Calculated properties

a-InGaZnO₄ (6.9 OH/nm²), Cl atom (in Cl3HOTa; bonded to Ta; accepting an H bond from O; one of 2 alike) of the adsorbed product of the step O-TaCl4* + H2O → O-TaCl3(OH)* + HCl (earlier: TaCl5 binds at O-H and loses Cl as HCl), adsorbed at an areal density of 0.86/nm²; r2SCAN ΔSCF on r2SCAN+rVV10 geometries (remark: not checked against measurements; one small patch, and a learned potential made the glass; the surface is metastable, as it has a lower form; the product may have lower forms); core-level Cl 2p3/2 binding-energy shift (relative to Cl bonded to Ta in gaseous TaCl5, a mean over 5 such atoms) -2.41 eV; initial-state part of the Cl 2p3/2 shift (relative to Cl bonded to Ta in gaseous TaCl5, a mean over 5 such atoms) -1.66 eV; final-state (screening) part of the Cl 2p3/2 shift (relative to Cl bonded to Ta in gaseous TaCl5, a mean over 5 such atoms) -0.75 eV
(101)-oriented α-cristobalite SiO₂ with a single-silanol surface concentration of 4.9 × 10¹⁴ cm⁻², Ta atom (in a molecule with no bond to the surface; bonded to 5 N) of intact adsorbed Ta(NMe2)5, adsorbed at an areal density of 0.61/nm²; PBEsol ΔSCF on r2SCAN+rVV10 geometries (remark: not checked against measurements; at best metastable, as a reacted form is lower; less sure for a transition metal in a compound); core-level Ta 4f7/2 binding-energy shift (relative to Ta bonded to 5 N in gaseous Ta(NMe2)5) 0.01 eV
cubic ruthenium aluminide [#221], Cr_Ru, chemical potentials bounded by the elemental phases or spontaneous vacancy formation, competing compounds not considered; RPBE on r2SCAN geometries (remark: not checked against measurements); solution energy (Ru-rich, Cr from bulk Cr) 0.83 eV; solution energy (Al-rich, Cr from bulk Cr) -0.44 eV
splitting of surface-bound N₂H₄ into surface-bound NH₂NH and one hydrogen adatom on iridium (211) precovered with methylcyclopentadienyl at an areal density of 1.6 nm⁻², supercell area of 1.82 nm²; harmonic transition-state theory on optB88-vdW//rev-vdW-DF2 (remark: the same calculation in rev-vdW-DF2 missed its lab check on clean surfaces' barriers); log10 of the forward rate constant in s⁻¹ (200 °C) 8.5; log10 of the forward rate constant in s⁻¹ (300 °C) 9.2; log10 of the forward rate constant in s⁻¹ (400 °C) 9.8; log10 of the backward rate constant in s⁻¹ (300 °C, per site at unit coverages) 2.2
distorted cubic TaN(100) without adsorbates, N atom (bonded to 2 C and Si, and to Ta of the surface; one of 2 alike) of intact adsorbed SiH2(NEt2)2, adsorbed at an areal density of 0.65/nm²; r2SCAN ΔSCF on r2SCAN+rVV10 geometries (remark: its lab check passed, but had no case like this; the thin slab distorts; the surface is metastable, as it has a lower form; the slab is probably too thin, so it may be 0.4 eV off; the hole is probably overscreened in this small cell); core-level N 1s binding energy (from the Fermi level, calibrated to one measured line) 399.91 eV; core-level N 1s binding-energy shift (relative to the substrate's own line) 1.49 eV; final-state (screening) part of the N 1s shift (relative to the substrate's own line) 1.19 eV
H diffusing outward at the Ru(101̄1) surface, 10.6×10¹⁴ H atoms/cm² adlayer (7 per cell), weakest-bound atom, others on the surface, most stable site 2.15–4.3 Å deep → most stable site ≤ 2.15 Å deep, no tunneling correction; BEEF-vdW + harmonic transition-state theory on rescaled rev-vdW-DF2 geometries and vibrations (remark: not checked against measurements); log10 of the rate constant in s⁻¹ (200 °C) 4.0; log10 of the rate constant in s⁻¹ (300 °C) 5.6; log10 of the rate constant in s⁻¹ (400 °C) 6.7
bare monoclinic HfO2(-111), band of the symmetric N-C stretch of CH3 bonded to N (one mode per cell) at the reacting site after the step SiMe3(NMe2) → SiMe3* + NMe2*, 1.3 nm² cell; PBEsol (remark: the product may have lower forms); mean length of the stretching bonds 1.471 Å
PH3 adsorbed on Al-terminated NiAl(100); optB88-vdW//rev-vdW-DF2 (remark: the same calculation in rev-vdW-DF2 missed its lab check on binding energies); harmonic free energy of adsorption at 10 Pa (200 °C) 0.24 eV; harmonic free energy of adsorption at 10 Pa (300 °C) 0.45 eV; harmonic free energy of adsorption at 10 Pa (400 °C) 0.67 eV
freestanding Hf₀.₅Zr₀.₅O₂ membrane with (001) faces and 6 cation layers, derived from the polar oIII polymorph (Pca2_1), polar axis c, Hf and Zr in alternate planes, 1×2 cell, with 2 × (OH⁻ added on the positive face and H⁺ added on the negative face), doped with 1 N for O and 1 F for O per 53 Å² cell, dopants in the outermost cation layer at the polarization's positive face; LDA on r2SCAN+rVV10 geometries (remark: the same calculation in r2SCAN+rVV10 missed its lab check; includes a lasting rearrangement of the host); segregation energy from the film's middle (negative if favorable) -1.479 eV per N
nitrided 4H-SiC(112̄0)/SiO₂ stack, N atom (bonded to 3 Si at 1.75 to 1.77 Å; 5.1 Å from the defect's centre; 0.9 Å into the 4H-SiC from the interface) at interstitial H (charge -1; 3.5 Å into the amorphous SiO2 from the interface) in a stack; HSE06 ΔSCF (remark: atoms' shifts narrowly missed their lab check; one small model of the interface); core-level N 1s binding energy (from the valence band maximum of 4H-SiC, calibrated to one measured line) 395.62 eV
TMGa/Nb(110) (clean surface), molecular adsorption, coverage 0.81 nm⁻²; r2SCAN+rVV10 (remark: at best metastable, as a reacted form is lower in r2SCAN+rVV10); shortest bond from adsorbate Ga to surface Nb 2.75 Å; shortest bond from adsorbate C to surface Nb 2.42 Å; shortest bond from adsorbate H to surface Nb 2.14 Å; largest change in Ga-C bond length on adsorption 0.181 Å; largest change in C-H bond length on adsorption 0.040 Å
β-phase Si₃N₄ (0001) surface functionalized with NH₂ at 6.0 groups/nm² and NH at 6.0 groups/nm², etch step (*N)2(*NH)Si(OH) + HCl(g) → (*N)2(*NH)SiCl + H2O(g) (HCl replacing OH), cell area 1.50 nm²; HSE06-D3(BJ)//r2SCAN+rVV10 with a CCSD(T) cluster correction (remark: r2SCAN+rVV10 missed its lab check on barriers; a higher saddle may lie on the way; a proton is already shared or passed in the adsorbed state); activation barrier (from the adsorbed state) 2.48 eV
trigonal diniobium nitride [#162], interstitial carbon diffusion, resting state: C_N + kicked-out N; r2SCAN (remark: not checked against measurements; the lowest interstitial has a host atom off its site, which may take a high barrier to reach; in the undisturbed crystal it would dissolve less, bind to vacancies more strongly and perhaps move faster; reaching this path from the most stable site may cost more); migration barrier for diffusion within the (001) plane (without zero-point energy) 3.09 eV; migration barrier for diffusion within the (001) plane (with zero-point energy) 3.06 eV
amorphous 2:3:1 indium-gallium-zinc oxide, O atom (bonded to 2 In and 2 Ga at 1.89 to 2.42 Å), pristine structure from quench run 3; r2SCAN with semicore states (remark: such values missed their lab check; a learned potential made the glass); quadrupole coupling C_Q of ¹⁷O 2.06 MHz
polar orthorhombic (Pca21) Hf0.5Zr0.5O2 with Y on 12.5% of the cation sites and Mo on 6.25% of the cation sites, stress-free, one quasi-random Hf13Zr13Y4Mo2O64 cell; r2SCAN+rVV10 (remark: not checked against measurements); lattice constant a 5.290 Å; lattice constant b 5.074 Å; lattice constant c 5.094 Å
near-interface O vacancy complexed with 2 F atoms at a-Al₂O₃/β-Ga₂O₃(2̄01), 0.7 angstroms inside the Al₂O₃ (amorphous) from interface 2; r2SCAN (remark: one site in one model; a lower structure may be missing; includes a wider rearrangement of the stack; not checked against measurements); passivation reaction energy (negative if exothermic) exchanging atoms with F2 molecules (Fermi level at mid-gap of β-Ga2O3) -7.32 eV; passivation reaction energy (negative if exothermic) from 2 HF, releasing H2 (Fermi level at mid-gap of β-Ga2O3) -1.69 eV
amorphous In-Ga-Zn oxide (In:Ga:Zn = 5:1:3), In atom (neighbours O at 2.06, 2.11, 2.24, 2.26 and 2.44 Å; H at 1.86 Å; nearest metal Zn at 3.13 Å; 1.86 Å from the defect) at an O vacancy holding two H (charge +2; as one H on metal and a hydroxyl; the missing O was bonded to 2 In and 2 Zn; nearest metals In at 1.9 Å, Zn at 2.1 Å, Zn at 2.2 Å, In at 2.6 Å and Zn at 3.7 Å); r2SCAN (remark: not checked against measurements; a learned potential made the glass; without the cell's charged background, about 0.2 eV higher per unit of positive charge; with the core hole its sign may differ); initial-state In 1s binding-energy shift (relative to its element's mean in the defect-free film) 0.34 eV; initial-state In 1s binding-energy shift (relative to the same atom without the defect) 0.67 eV
(NH₂ + H)/Si(100)-(2×1) with one pair on every dimer and all pairs oriented alike along the row, band of the scissor of NH2 bonded to Hf and Si (one mode per cell) at the reacting site after the step N-H* + HfCl4 → N-HfCl3* + HCl, 1.2 nm² surface cell; PBEsol (remark: not checked against measurements; the product may have lower forms); infrared intensity (per cell, field normal to the surface) 1.6 km/mol
amorphous 10:1:1 indium-gallium-zinc oxide, O atom (neighbours In at 2.15 Å (which has 5 O), In at 2.17 Å (6 O), In at 2.20 Å (6 O), In at 2.24 Å (6 O)), pristine, quenched model 7, 1 eV broadening, energies calibrated against the measured ZnO peak; r2SCAN with half a core hole (remark: such values missed their lab check; a learned potential made the glass); onset of the O K-edge absorption (where the cross-section reaches 0.25 Mb) 531.29 eV; centroid of the O K-edge absorption (over 528 to 548 eV) 538.42 eV; peak energy of the O K-edge absorption (1st of 3 peaks) 533.3 eV; peak energy of the O K-edge absorption (2nd of 3 peaks) 535.6 eV; peak energy of the O K-edge absorption (3rd of 3 peaks) 539.8 eV
the reaction MoCl5* → MoCl4* + Cl* on Mo(321) precovered with 5.4 Al per nm², 1.11 nm² cell; RPBE//rev-vdW-DF2 (remark: it may split as it lands; the top lies below the separated reactants or products); activation barrier from the adsorbed reactant -0.05 eV
orthorhombic molybdenum mononitride [#62], Ge_N; RPBE on r2SCAN geometries (remark: not checked against measurements; the perfect host can distort, which makes this less sure); solution energy (against bulk Ge and N2) 4.41 eV
Au [Fm-3m], In migration by the vacancy mechanism, path: the lowest for long-range travel, on Au's site, paired with a vacancy of Au; PBEsol (remark: a rival form or path lies close; this method missed its lab check); migration volume (positive if pressure raises the barrier) 2.8 Å³; slope of the migration barrier with tensile biaxial strain in the (111) plane (minimum over orientations) -23 meV/%; slope of the migration barrier with tensile biaxial strain in the (111) plane (maximum over orientations) -15 meV/%; slope of the migration barrier with tensile strain under uniaxial stress along [100] (minimum over orientations) -58 meV/%; slope of the migration barrier with tensile strain under uniaxial stress along [100] (maximum over orientations) 28 meV/%
the reaction CHC* + O* → C2* + OH* on Rh(100); RPBE//rev-vdW-DF2; activation barrier from the separately adsorbed reactants 1.21 eV
theta-alumina [#12], V_Al-Hf_Al, charge +1, spin 3/2, on the Al site with 4 O at a mean 1.77 Å and the Al site with 4 O at a mean 1.77 Å, about Cs symmetry, nucleus: Al with 6 O at 1.87 to 2.00 Å, 1.89 Å from the atom with the most spin, mean of 2 alike; PBEsol on HSE06 geometries (remark: the ground state is unsure); quadrupole coupling eQVzz/h of ²⁷Al 3.47 MHz; net spin on the atom (in its Voronoi cell) -0.005 electrons
a-In-Zn-O (cation ratio In:Zn = 5:1), In atom (bonded to 4 O; 2.84 Å from the defect) at an O vacancy (charge +2; the missing O was bonded to 4 In; nearest metals In at 2.3 Å, In at 2.7 Å, In at 2.7 Å, In at 2.8 Å and In at 3.4 Å); r2SCAN (remark: not checked against measurements; a learned potential made the glass; without the cell's charged background, about 0.2 eV higher per unit of positive charge; with the core hole its sign may differ); initial-state In 1s binding-energy shift (relative to its element's mean in the defect-free film) 0.56 eV; initial-state In 1s binding-energy shift (relative to the same atom without the defect) 0.21 eV
magnesium oxide, N_O-Al_Mg, energetically preferred configuration in each charge state; DD-r2SCAN (remark: not checked against measurements); relaxation volume (charge +1, Fermi level at the valence band top) -0.6 Å³; relaxation volume (charge +1, Fermi level at the conduction band bottom) 9.8 Å³
monoclinic ZrO2 [P21/c], Al on Zr's site next to Hf on Zr's site, charge -1, atom: Hf with 7 O at 2.04 to 2.25 Å, part of the defect; r2SCAN ΔSCF (remark: such values missed their lab check, which had only other elements; the frozen core may make Hf's shifts 10 to 20% too large); core-level Hf 4f binding-energy shift (relative to Hf on Zr's site at charge 0) -0.25 eV; initial-state part of the Hf 4f shift (relative to Hf on Zr's site at charge 0) -0.25 eV; final-state (screening) part of the Hf 4f shift (relative to Hf on Zr's site at charge 0) 0.00 eV
vitreous MgSiO₃, one triplet O2 molecule; PBE0-D3(BJ) on r2SCAN+rVV10 geometries (remark: not checked against measurements; a learned potential made the glass; the search can miss sites where the gas takes an electron or reacts); solution energy at the lowest site (from the free gas, negative if bound, median over 5 cells) 0.23 eV
tetragonal ordered Ga₀.₅Al₀.₅Sb [#115], Mnᵢ, ordered phase of the alloy; r2SCAN+rVV10 with HSE06 band edges (remark: a lower state may be missing; such peaks were too low in GaN); emission peak if radiative (electron capture at charge +2) 0.50 eV
gas-phase reaction Ni(CH₃O)Cl + CH₃OH → Ni(CH₃O)₂ + HCl; CCSD(T)//ωB97X-D3(BJ) (remark: the same calculation in ωB97M-V missed its lab check on transition metals' reaction enthalpies; a large T1 diagnostic); reaction enthalpy at 298 K 67.4 kJ/mol
pristine TiN(100), surface Ti atom (bonded to 5 N, and to Se of the adsorbate; 0.1 Å below the adsorbate-free surface's top heavy atom) beside intact adsorbed H2Se, adsorbed at an areal density of 0.86/nm²; PBEsol ΔSCF on r2SCAN+rVV10 geometries (remark: its lab check passed, but had no case like this; its calibration, in a metal, may not carry over); core-level Ti 2p3/2 binding energy (from the Fermi level, calibrated to one measured line) 454.79 eV
aqueous-phase scission of the gallium–nitrogen bond in GaCl₂(H₂O)-NHGa(OH)₂(H₂O) (a molecular model for GaN) by the HF₂⁻ ion, 3 additional explicit water molecules, 1 M etchant, pathway in which the metal first binds the incoming group; LC-ωPBE-D3(BJ)/SMD//B3LYP-D4 (remark: this method missed its lab check; the change with temperature is unreliable; the metal has fewer neighbors than in many solids, so may react far more easily than its film; the metal may hold too few waters; ωB97M-V's barriers on metals are below measured ones; forms with a further bridge, which can be much lower, were left out); log10 of the Eyring rate per bond in s⁻¹ (80 °C, 1 mol/L of etchant) 4.2